DFT results

Formula & Symmetry & Case & Method & Remark & Result \\
\hline
N6Ti4Zr & C2/m & temperature: 300 & Boltzmann equation in PET-MAD, on a structure that the potential relaxed and DFT didn't & without scattering by electrons; metallic, and in good metals electrons carry most of the heat; the lattice part leaves out scattering by electrons, so may be too high & mean LTC at 300 K (phonon Boltzmann equation, machine-learned force field) 6.57 W/(m·K); lattice contribution to the thermal conductivity at 300 K, maximum over all directions (Boltzmann transport, machine-learnt potential) 6.87 W/(m·K); MLIP-BTE phonon thermal conductivity at 300 K, minimised over all directions 6.09 W/(m·K); ratio of κL along the most conductive direction to that along the least conductive at 300 K (Boltzmann transport, ML interatomic potential) 1.13; isotopically pure mean κL at 300 K (MLIP, BTE) 6.65 W/(m·K); lattice contribution to the a-axis thermal conductivity at 300 K (MLFF + BTE) 6.11 W/(m·K) \\
As2Ba3Pd & Pnma & temperature: 300 & Boltzmann equation in PET-MAD, on a structure that the potential relaxed and DFT didn't & - & mean LTC at 300 K (phonon Boltzmann equation, machine-learned force field) 0.59 W/(m·K); lattice contribution to the thermal conductivity at 300 K, maximum over all directions (Boltzmann transport, machine-learnt potential) 0.69 W/(m·K); MLIP-BTE phonon thermal conductivity at 300 K, minimised over all directions 0.53 W/(m·K); ratio of κL along the most conductive direction to that along the least conductive at 300 K (Boltzmann transport, ML interatomic potential) 1.29; isotopically pure mean κL at 300 K (MLIP, BTE) 0.59 W/(m·K); phonon ⟨Γ/ω⟩ at 300 K (MLIP, BTE) 7.73 % \\
F6IrMg & R-3 & temperature: 300 & Boltzmann equation in PET-OMat, on a structure that the potential relaxed and DFT didn't & without scattering by spins & mean LTC at 300 K (phonon Boltzmann equation, machine-learned force field) 6.11 W/(m·K); lattice contribution to the thermal conductivity at 300 K, maximum over all directions (Boltzmann transport, machine-learnt potential) 7.64 W/(m·K); MLIP-BTE phonon thermal conductivity at 300 K, minimised over all directions 5.34 W/(m·K); ratio of κL along the most conductive direction to that along the least conductive at 300 K (Boltzmann transport, ML interatomic potential) 1.43; isotopically pure mean κL at 300 K (MLIP, BTE) 6.12 W/(m·K); lattice contribution to the a-axis thermal conductivity at 300 K (MLFF + BTE) 5.34 W/(m·K) \\
CuIIn2S3 & Cm & temperature: 300 & Boltzmann equation in PET-MAD, on a structure that the potential relaxed and DFT didn't & - & mean LTC at 300 K (phonon Boltzmann equation, machine-learned force field) 3.93 W/(m·K); lattice contribution to the thermal conductivity at 300 K, maximum over all directions (Boltzmann transport, machine-learnt potential) 5.65 W/(m·K); MLIP-BTE phonon thermal conductivity at 300 K, minimised over all directions 2.84 W/(m·K); ratio of κL along the most conductive direction to that along the least conductive at 300 K (Boltzmann transport, ML interatomic potential) 1.99; isotopically pure mean κL at 300 K (MLIP, BTE) 3.94 W/(m·K); phonon ⟨Γ/ω⟩ at 300 K (MLIP, BTE) 2.68 % \\
AsMg2P3Sn2 & C2 & temperature: 300 & Boltzmann equation in PET-MAD, on a structure that the potential relaxed and DFT didn't & - & mean LTC at 300 K (phonon Boltzmann equation, machine-learned force field) 13.60 W/(m·K); lattice contribution to the thermal conductivity at 300 K, maximum over all directions (Boltzmann transport, machine-learnt potential) 14.94 W/(m·K); MLIP-BTE phonon thermal conductivity at 300 K, minimised over all directions 12.63 W/(m·K); ratio of κL along the most conductive direction to that along the least conductive at 300 K (Boltzmann transport, ML interatomic potential) 1.18; isotopically pure mean κL at 300 K (MLIP, BTE) 14.13 W/(m·K); phonon ⟨Γ/ω⟩ at 300 K (MLIP, BTE) 0.76 % \\